r2SCAN meta-GGA predicts that a defect pair of silicon-site phosphorus and zirconium-site yttrium in zircon-type ZrSiO4 (charge 0, atom: P with 4 O at 1.53 to 1.55 Å, part of the defect) has a Bader charge of P (ground state) of 3.75 e.
PBE0-D3(BJ)/SMD//B3LYP-D4 predicts that the Al-N bond-breaking step in wet etching of AlN (modeled by the Al(NH2)2(NH3)-NHAl(NH2)2(NH3) cluster) by liquid water (extra explicit H2O: 3, medium: pure water, reaction: hydrolysis) (remark: this method missed its lab check; the change with temperature is unreliable; the metal has fewer neighbors than in many solids, so may react far more easily than its film; the metal may hold too few waters; ωB97M-V's barriers on metals are below measured ones; forms with a further bridge, which can be much lower, were left out) has a log10 of the Eyring rate per bond in s⁻¹ (80 °C, in pure water) of 8.1 and a log10 of the Eyring rate per bond in s⁻¹ (160 °C, in pure water) of 9.0.
binary-encounter-Bethe (BEB) theory on G0W0 levels//ωB97X-D3(BJ) predicts that gaseous SrCl (name: strontium monochloride) (remark: not checked against measurements) has a total electron-impact ionization cross section at 50 eV of 9.35 Å², a total electron-impact ionization cross section at 70 eV of 8.79 Å², a total electron-impact ionization cross section at 100 eV of 7.78 Å², a total electron-impact ionization cross section at 200 eV of 5.45 Å², a total electron-impact ionization cross section at 500 eV of 2.91 Å² and a total electron-impact ionization cross section at 1000 eV of 1.70 Å².
TASK on r²SCAN geometries gives In-substituted diamond (Fd-3m, In/(In+C) = 1.56%, In content 2.8×10²¹ cm⁻³) (periodic neutral impurities, r2SCAN lattice of the undoped host, spin-orbit coupling neglected) (remark: not checked against measurements; its carriers are neither clearly free nor bound; the valence band edge is ill-defined) a theoretical mean energy of the second-lowest minority-spin impurity band in the gap (above the valence band edge) of 0.89 eV, a theoretical bottom of the second-lowest minority-spin impurity band in the gap (above the valence band edge) of 0.70 eV, a theoretical top of the second-lowest minority-spin impurity band in the gap (above the valence band edge) of 1.23 eV, a filling of the second-lowest minority-spin impurity band in the gap of 54 %, a share on In of the second-lowest minority-spin impurity band in the gap of 25 % and a share on In's neighbors of the second-lowest minority-spin impurity band in the gap of 34 %.
r²SCAN+rVV10 with HSE06 band edges predicts that aluminum-site erbium in ordered In0.75Al0.25As (P-43m, No. 215) (ordered alloy, under the most favorable growth conditions for the defect, Δμ_Er = -2.84 eV and Δμ_Al = -0.49 eV relative to the elemental phases) (remark: the guest's 4f shell is frozen; not checked against measurements) has a formation energy with Fermi level at valence band top (charge 0) of 1.58 eV and a formation energy with Fermi level in mid gap of 1.58 eV.
LAK on r²SCAN geometries gives an O atom (bonded to 1 Ga and 2 Zn at 1.81 to 1.95 Å) in amorphous Ga-Zn oxide (Ga:Zn = 1:5) (defect-free, quenched sample 6) (remark: such values missed their lab check; a learned potential made the glass) a quadrupole coupling C_Q of ¹⁷O of 4.41 MHz.
r²SCAN with semicore states predicts that a Ga atom (bonded to 4 O at 1.84 to 1.88 Å) in amorphous In-Ga oxide (In:Ga = 3:1) (defect-free, quenched sample 6) (remark: such values missed their lab check; a learned potential made the glass) has a quadrupole coupling C_Q of ⁷¹Ga of -14.9 MHz.
HSE06 ΔSCF predicts that a C atom (bonded to 1 C at 1.64 Å and 3 Si at 1.90 to 1.94 Å; 1.7 Å from the defect's centre; 1.3 Å into the 4H-SiC from the interface at the Si face (0001) of 4H-SiC) at a regular C-C bond with added F (charge -1; 0.2 Å into the 4H-SiC from the interface at the Si face (0001) of 4H-SiC) in a stack of polar-face SiO2/4H-SiC interface model 4 (remark: atoms' shifts narrowly missed their lab check; one small model of the interface; the passivant doesn't stay bonded at the defect) has a core-level C 1s binding-energy shift (relative to the same atom without the defect) of -0.46 eV.
r²SCAN+rVV10 gives the reaction Zn-O + HCl → Zn-Cl + H-O of one molecule with one Zn-O bond in amorphous Zn2SiO4 (at one 1.87 Å bond picked as typical, with the attacked Zn bonded to 4 O, and the leaving O to 1 Si and 2 Zn at angles of 111° and 127° to the bond, in the product) (remark: a learned potential made the glass; other bonds change too; the molecule falls apart with no barrier; the attacked bond doesn't fully break) a distance from the attacked Zn to the leaving O of 2.04 Å, a distance from the attacked Zn to the molecule's Cl of 2.61 Å, a distance from the molecule's Cl to the transferred H of 3.55 Å and a distance from the leaving O to the transferred H of 1.10 Å.
LAK + Landauer transport predicts that a twin boundary on the (10-14) plane of WC-type TaN (remark: the same calculation in r2SCAN missed its lab check on pure metals' clean boundaries; a lower structure may exist; sensitive to the cell, as the crystal has few channels; may not be converged) has a specific resistance of 348 fΩ m², a mean electron reflection probability of 86.8 % and a Landauer conductance per area of 0.002498 ×10¹⁵ S/m².
HSE06 hybrid DFT predicts that Si• with Ge, O and Si back bonds near the interface of HfO2/SiO2 on Si0.75Ge0.25(001) coherently strained to Si (0.6 Å into the Si0.75Ge0.25 from interface 1, the upper (001) face of Si0.75Ge0.25 against SiO2, total charge +1, reaction: Si-H → H in one of that atom's back bonds) (remark: one path at one site in one model; the end is hardly a minimum; this method missed its lab check) has an energy of the final state relative to the neutral passivated site alone and a hole at the valence edge of Si0.75Ge0.25 of 2.05 eV.
HSE06 on r²SCAN geometries gives a Zn atom (neighbours O at 1.91, 1.97, 2.00 and 2.07 Å; nearest metal Zn at 2.92 Å; 2.37 Å from the defect) at interstitial H (charge +1; as a hydroxyl; nearest metals Zn at 2.4 Å, Zn at 2.4 Å, In at 2.5 Å, In at 2.6 Å and Ga at 2.7 Å) in non-crystalline In–Ga–Zn oxide with [In]:[Ga]:[Zn] = 2:1:2 (remark: such values missed their lab check; a learned potential made the glass) a quadrupole coupling C_Q of ⁶⁷Zn of 24.2 MHz and a field-gradient asymmetry η of 0.43.
LAK on r²SCAN geometries gives a Ga atom (bonded to 5 O; 3.93 Å from the defect) at an O vacancy (charge +2; the missing O was bonded to 2 Ga and 1 Zn; nearest metals Ga at 2.7 Å, Ga at 3.2 Å, Ga at 3.3 Å, Zn at 3.4 Å and Ga at 3.5 Å) in a-GaZnO (Ga:Zn = 1:1) (remark: such values missed their lab check; a learned potential made the glass; includes a lasting rearrangement of the glass) a quadrupole coupling C_Q of ⁷¹Ga of 18.1 MHz.
ωB97M-V//r²SCAN+rVV10 predicts that the etch reaction CuCl(s) + Hacnac(g) → Cu(acnac)(g) + HCl(g) (acnac = 4-iminopent-2-en-2-olate) of crystalline CuCl (F-43m) (remark: only r2SCAN+rVV10 has a lab check's verdict) has an overall reaction energy per atom removed of 2.54 eV.
r2SCAN meta-GGA predicts that a Zn atom (bonded to 3 O; 3.89 Å from the defect) at an O vacancy (charge 0; the missing O was bonded to 1 Ga and 3 Zn; nearest metals Zn at 1.6 Å, Zn at 1.7 Å, Ga at 1.8 Å, Zn at 2.3 Å and Zn at 3.5 Å) in a-GaZnO (Ga:Zn = 1:2) (remark: not checked against measurements; a learned potential made the glass; with the core hole its sign may differ) has an initial-state Zn 1s binding-energy shift (relative to its element's mean in the defect-free film) of 0.95 eV and an initial-state Zn 1s binding-energy shift (relative to the same atom without the defect) of 0.00 eV.
r²SCAN on r²SCAN+rVV10 geometries gives intact adsorbed hexafluoroacetylacetone (enol) on amorphous Si3N4 surface with 4.3 NH2 and 4.3 NH groups per nm² (adsorbed at an areal density of 0.86/nm²) (remark: one small patch, and a learned potential made the glass; the surface is metastable, as it has a lower form; at best metastable, as a reacted form is lower) a shift of the vacuum level by the adsorbate (relative to the adsorbate-free surface) of 0.37 eV.
PBEsol (partly with r²SCAN force constants) + T-matrix and Boltzmann transport gives gallium-site zirconium in IGZO (ZnInGaO4) (R3m, No. 160) (ordered model, q = +1, n_def = 1×10²⁰ cm⁻³, without phonon-carrier scattering) (remark: the same calculation in r2SCAN missed its lab check on dopants that give free carriers; the real, disordered material conducts heat much less well) a mean phonon-defect scattering rate from the mass change alone (1.5 THz) of 0.061 ns⁻¹.
r²SCAN+rVV10 predicts that the band of the O-H stretch of hydrogen-bonded OH bonded to two Al (2 modes per cell) at the reacting site before the step O-H* + HfBr4 → O-HfBr3* + HBr on hydroxylated α-Al2O3(0001) with a bridging OH density of 15.3 nm⁻² (1.4 nm² supercell) has a mean length of the stretching bonds of 0.973 Å, a Cartesian force constant between the bond's two atoms (along the bond) of 43.7 eV/Å² and a hydrogen-bond length from H to O of 2.08 Å.
r²SCAN+rVV10//rev-vdW-DF2 predicts that the cleavage of adsorbed SiH2I2 to adsorbed SiH2I plus adsorbed I on Ru/Si-terminated CsCl-type RuSi(110) precovered to 6.2 CO per nm² (0.97 nm² surface supercell) (remark: the same calculation in rev-vdW-DF2 missed its lab check on clean surfaces' barriers; it may split as it lands; the saddle has no imaginary mode on a rigid slab) has an activation barrier from the adsorbed reactant of 1.22 eV.
HSE06 hybrid DFT predicts that a defect pair of aluminum-site hafnium and aluminum-site titanium in wurtzite aluminium nitride (P63mc, No. 186) (charge +1, spin 1/2, about Cs symmetry, nucleus: Ti with 4 N at 1.94 to 2.08 Å, part of the defect and with the most spin) (remark: transition-metal guests' couplings missed their lab check; the orbital term is left out, and may be large) has an axial ⁴⁷Ti hyperfine coupling b (A∥ = a + 2b) of 14.6 MHz.
binary-encounter-Bethe (BEB) theory on G0W0 levels//ωB97X-D3(BJ) predicts that gaseous Zr(NMe2)3(SMe) (name: tris(dimethylamido)(methanethiolato)zirconium) (remark: not checked against measurements) has a total electron-impact ionization cross section at 50 eV of 37.8 Å², a total electron-impact ionization cross section at 70 eV of 39.4 Å², a total electron-impact ionization cross section at 100 eV of 37.9 Å², a total electron-impact ionization cross section at 200 eV of 29.6 Å², a total electron-impact ionization cross section at 500 eV of 17.1 Å² and a total electron-impact ionization cross section at 1000 eV of 10.3 Å².
r²SCAN+rVV10 gives one He atom in MgSiO3 glass (at one cell's bottleneck, in a ring of 3 Mg, 1 Si and 4 O atoms, centred 2.02 Å from the nearest atom of the undisturbed glass, closest contact He to O 2.15 Å) (remark: a learned potential made the glass) a length of the hop over the barrier of 3.9 Å, a largest net move of an atom of the glass in the hop over the barrier of 0.3 Å, a barrier of that single hop from its shallower side (at coarser settings) of 0.07 eV and a barrier of that single hop from its deeper side (at coarser settings) of 0.74 eV.
one-shot HSE06 on r²SCAN+rVV10 orbitals and geometries gives a free-standing (111) film of 6 cation layers cut from monoclinic (P21/c) ZrO2 (bare, doped with 1 Ge for Zr per 49 Å² cell, dopants in the middle layers) (remark: not checked against measurements; the k-mesh can miss a band edge) an ionisation energy (face with the higher vacuum level) of 7.85 eV, an ionisation energy (face with the lower vacuum level) of 7.65 eV, an electron affinity (face with the higher vacuum level) of 2.74 eV, an electron affinity (face with the lower vacuum level) of 2.54 eV and a theoretical band gap (counting any surface states) of 5.11 eV.
r2SCAN meta-GGA gives In on Zn's site at the Se core of the 30° Shockley partial in ZnSe (F-43m) (Burgers vector 1/6⟨112⟩, line along ⟨110⟩, glide plane (111), lowest core structure found, one defect per 16.0 Å of line) a distance from In to its nearest atom (in the bulk, charge +1) of 2.59 Å and a Löwdin charge of In (in the bulk, charge +1) of 0.41 e.
r2SCAN meta-GGA predicts that vanadium-doped SnO2 (space group P42/mnm) with 4.17% of the tin substituted (1.1×10²¹ dopant atoms/cm³) (periodic neutral impurities, r2SCAN lattice of the undoped host, spin-orbit coupling neglected) (remark: not checked against measurements) has a dopant scattering potential for electrons (rms matrix element times cell volume, between states 0.65 Å⁻¹ apart and 1.50 eV from the band edge) of 49 eV Å³.
r²SCAN+rVV10 on rev-vdW-DF2 geometries predicts that an ordered monolayer of the carboxylic acid C3H6O2 (R-COOH → RCOO* + H*, R = ethyl, H* on a surface anion) on bare wurtzite ZnO(10-10) (4.47 molecules per nm², 3 per cell) (remark: not checked against measurements) has a reaction energy per molecule (from the uncoated surface and the gas, negative if favourable) of -2.26 eV.
rev-vdW-DF2 gives H2 adsorbed on Si-terminated NiSi2(111) precovered with 13.0 Ni per nm² (1.15 nm² cell) (remark: this method missed its lab check on clean surfaces; it binds differently on the clean surface) a change in adsorption energy from the clean surface (positive if weaker) of -0.46 eV.
r²SCAN on r²SCAN+rVV10 geometries gives a Cl atom (bonded to Mo) of intact adsorbed MoO2Cl2 on p(2×2) asymmetric-dimer phase of clean Si0.5Ge0.5(100) (adsorbed at an areal density of 0.82/nm²) (remark: one random arrangement of the alloy; at best metastable, as a reacted form is lower) a Bader charge of Cl (ground state) of -0.48 e.
HSE06 on r²SCAN geometries gives an O atom (bonded to 3 In and 1 Zn; 2.67 Å from the defect) at interstitial H (charge +1; as a hydroxyl; nearest metals Zn at 2.4 Å, Ga at 2.5 Å, In at 2.6 Å, In at 2.8 Å and In at 2.9 Å) in non-crystalline In–Ga–Zn oxide with [In]:[Ga]:[Zn] = 4:1:1 (remark: such values missed their lab check; a learned potential made the glass) a quadrupole coupling C_Q of ¹⁷O of -1.75 MHz.
LAK on r²SCAN geometries predicts that an O atom (bonded to 4 Zn at 1.88 to 2.03 Å) in amorphous In-Zn oxide (In:Zn = 1:5) (defect-free, quenched sample 4) (remark: such values missed their lab check; a learned potential made the glass) has a quadrupole coupling C_Q of ¹⁷O of -1.43 MHz.
HISS predicts that a defect pair of oxygen-site carbon and interstitial hydrogen in ordered Hf0.5Zr0.5O2 (Pc, No. 7) (O site, 2 Hf + 1 Zr neighbours at a mean 2.11 Å, net moment 1 μB at charge +2 and 0 μB at charge +1, metastable form at charge +1) (remark: it has rearranged away from the named sites; one charge is never the lowest (negative U); this method missed its lab check) has a transition level above valence band (+2/+1) of 2.96 eV and a transition level below conduction band (+2/+1) of 3.53 eV.
rev-vdW-DF2 predicts that CH3CH2OH(ads) → CH3CH2O(ads) + H(ads) on Mo(110) at a (CH3)3CN precoverage of 2.9 nm⁻² (1.75 nm² surface supercell) (remark: this method missed its lab check on clean surfaces' barriers) has an activation barrier from the adsorbed reactant of 0.37 eV and a reverse activation barrier from the separately adsorbed products of 1.89 eV.